First-principles data

CO over Pt(111) partly covered by a (2×2) O adlayer of one-quarter monolayer in fcc threefold hollows, adsorbed as the whole molecule, 0.94 per square nanometre by rev-vdW-DF2 (remark: not checked against measurements; at best metastable, as a reacted form is lower in r2SCAN+rVV10; a bond of the surface opens) => E_slab+ads − E_slab − E_ads,free -1.72 eV
CH₃CH(CH₃)CH₃ adsorbed on RuAl(110) exposing both Al and Ru atoms by optB88-vdW//rev-vdW-DF2 (remark: the same calculation in rev-vdW-DF2 missed its lab check on binding energies) => adsorption Gibbs free energy ΔG_ads(T, p) at T = 200 °C and p = 10 Pa, harmonic approximation 0.45 eV, adsorption Gibbs free energy ΔG_ads(T, p) at T = 300 °C and p = 10 Pa, harmonic approximation 0.68 eV, adsorption Gibbs free energy ΔG_ads(T, p) at T = 400 °C and p = 10 Pa, harmonic approximation 0.90 eV
germanium, Bi_Ge–Si_Ge center, at the measured lattice, charge +1, atom: Si with 3 Ge at 2.39 Å and 1 Bi at 2.64 Å, part of the defect by HSE06 ΔSCF on r²SCAN geometries (remark: such values missed their lab check; one k-point can split like atoms by about 0.3 eV; the frozen core may make Si's shifts 10 to 20% too large) => Si 2p core-level binding energy shift relative to substitutional Si on the Ge site in charge state 0 0.36 eV
a-TiSi₂O₆, one Ne atom, lowest-energy site in one cell, centered 3.03 Å from the nearest atom of the pristine glass, shortest contact Ne–O 3.03 Å by rev-vdW-DF2 on r²SCAN+rVV10 geometries (remark: not checked against measurements; a learned potential made the glass) => energy of solution from the gas phase (negative if energetically favourable) -0.10 eV